{"compound": "Ruddlesden–Popper Ru2Sr3O7", "space_group": "#139", "method": "r2SCAN+rVV10", "net magnetization [Bohr magnetons per atom]": 0.3}
{"compound": "famatinite Cu3SbS4", "system": "(001) in-plane biaxial strain of -0.75%", "method": "GGA-PBEsol", "remark": "doubtful", "density of states N(E) averaged over approximately E_F ± 0.2 eV [states/eV per atom]": 0.236}
{"compound": "2H-CoBaO3", "space_group": "#194", "system": "(0001) in-plane biaxial strain of +1%", "method": "PBE+rVV10L", "calculated band gap [eV]": 0.0}
{"compound": "B4N3As", "space_group": "#25", "system": "+1% biaxial strain in (100), no Poisson relaxation", "method": "PBE+D3(BJ)", "density of states N(E) averaged over approximately E_F ± 0.2 eV [states/eV per atom]": 0.050}